DFT results

Calculations on a neutral Mn_{Cu} center in CuMnSeTe in #8 (32-atom cell, from the pure elements) with r2SCAN yield a defect formation energy of -1.00 eV.